Compound, System, Method, Remark, Result
OH-terminated amorphous SiO₂ (4.1 OH nm⁻²), "reaction [C2H2N3]* + Hf(NMe2)4 → NMe2* + [C2H2N3]Hf(NMe2)3 (Hf(NMe2)4 = tetrakis(dimethylamido)hafnium) at a full inhibitor layer of 1,2,4-triazole (bound by triazole + OH* → C2H2N3* + H2O; 3.4 per nm²), 1.45 nm² surface unit cell, gas-phase pressure of 10 Pa", transition-state theory on ωB97M-V//r²SCAN+rVV10, "not checked against measurements; from a constrained structure, not a true saddle; one patch of a glass that a learned potential made; the slab has a lower form; with estimated vibrations", Arrhenius activation energy of the reaction from the adsorbed state (250 °C) 0.78 eV; log10 of the rate constant of the reaction from the adsorbed state in s⁻¹ (250 °C) 5.6; log10 of the reverse rate constant in s⁻¹ (250 °C) -1.2; log10 of the reaction probability per collision (250 °C) -5.5
"β-Si₃N₄(0001) surface with OH and NH densities of 6.0 and 6.0 nm⁻², respectively", "reaction O-H* + RuCpEt(CO)2 → O-Ru(C5H5)(CO)2* + C2H6 (RuCpEt(CO)2 = dicarbonyl(cyclopentadienyl)(ethyl)ruthenium), 1.50 nm² surface unit cell, gas-phase pressure of 10 Pa", transition-state theory on r²SCAN+rVV10, this method missed its lab check on sticking probabilities; the slab has a lower form, Arrhenius activation energy of the reaction from the adsorbed state (250 °C) 1.29 eV; log10 of the prefactor of the reaction from the adsorbed state in s⁻¹ (250 °C) 12.5; log10 of the rate constant of the reaction from the adsorbed state in s⁻¹ (250 °C) 0.1; log10 of the reverse rate constant in s⁻¹ (250 °C) -4.3; log10 of the reaction probability per collision (250 °C) -11.4
clean Ru(0001), "reaction Ru(C6H6)(chd) → C12H13Ru* + H* (by C-H scission; Ru(C6H6)(chd) = (benzene)(1,3-cyclohexadiene)ruthenium) at a full inhibitor layer of butanethiol (bound by BuSH → C4H9S* + ½ H2; 5.7 per nm²), less one molecule per cell,, 1.57 nm² surface unit cell, gas-phase pressure of 10 Pa", transition-state theory on optB88-vdW//r²SCAN+rVV10, not checked against measurements; an unconfirmed saddle; with estimated vibrations, Arrhenius activation energy of the reaction from the adsorbed state (250 °C) 1.50 eV; log10 of the rate constant of the reaction from the adsorbed state in s⁻¹ (250 °C) -1.6; log10 of the reverse rate constant in s⁻¹ (250 °C) 5.5; log10 of the reaction probability per collision (250 °C) -12.5
amorphous Al2O3 with 7.2 OH per nm², "reaction O-H* + SiH3Me → O-SiH2Me* + H2 (SiH3Me = methylsilane), 1.11 nm² cell, gas at 10 Pa", transition-state theory on HSE06-D3(BJ)//r²SCAN+rVV10, r2SCAN+rVV10 missed its lab check on sticking probabilities; a higher saddle may lie on the way; includes a surface proton's move; one patch of a glass that a learned potential made; other bonds change too; the slab has a lower form, Arrhenius activation energy of the reaction from the adsorbed state (250 °C) 0.67 eV; log10 of the rate constant of the reaction from the adsorbed state in s⁻¹ (250 °C) 4.0
clean W(110), "reaction C4H12NSi* + H2O → C4H13NOSi + H* at a full inhibitor layer of bis(dimethylamino)dimethylsilane (bound by SiMe2(NMe2)2 → SiC4H12N* + C2H6N*; 1.3 per nm²), 1.48 nm² surface unit cell, gas-phase pressure of 10 Pa", transition-state theory on r²SCAN+rVV10, this method missed its lab check on layers' densities and losses, Arrhenius activation energy of the reaction from the adsorbed state (250 °C) 0.12 eV; log10 of the prefactor of the reaction from the adsorbed state in s⁻¹ (250 °C) 12.6; log10 of the rate constant of the reaction from the adsorbed state in s⁻¹ (250 °C) 11.4; log10 of the reverse rate constant in s⁻¹ (250 °C) 4.2; Arrhenius activation energy of desorption of the gaseous product (250 °C) 1.44 eV; log10 of the prefactor of desorption of the gaseous product in s⁻¹ (250 °C) 19.9
amorphous HfO2 with 6.7 OH per nm², "reaction OH* + MeSH → SMe* + H2O (MeSH = methanethiol), 1.19 nm² cell, gas at 10 Pa", transition-state theory on HSE06-D3(BJ)//r²SCAN+rVV10, r2SCAN+rVV10 missed its lab check on sticking probabilities; an unconfirmed saddle; one patch of a glass that a learned potential made; the saddle may be that of another motion; with estimated vibrations, Arrhenius activation energy of the reaction from the adsorbed state (250 °C) 0.42 eV; log10 of the rate constant of the reaction from the adsorbed state in s⁻¹ (250 °C) 9.4; log10 of the reaction probability per collision (250 °C) -0.9
clean Cu(111), "reaction [C4H9S]* + HfCp2Cl2 → Cl* + [C4H9S]Hf(C5H5)2Cl (HfCp2Cl2 = dichlorobis(cyclopentadienyl)hafnium) at a full inhibitor layer of butanethiol (bound by BuSH → C4H9S* + ½ H2; 6.1 per nm²), 1.48 nm² surface unit cell, gas-phase pressure of 10 Pa", transition-state theory on rev-vdW-DF2//r²SCAN+rVV10, "not checked against measurements; a structure isn't fully relaxed; an inhibitor lifts off the surface, over an unknown barrier; from a constrained structure, not a true saddle; its electronic state is in doubt; with estimated vibrations", Arrhenius activation energy of the reaction from the adsorbed state (250 °C) 2.85 eV; log10 of the rate constant of the reaction from the adsorbed state in s⁻¹ (250 °C) -14.8; log10 of the reaction probability per collision (250 °C) -29.4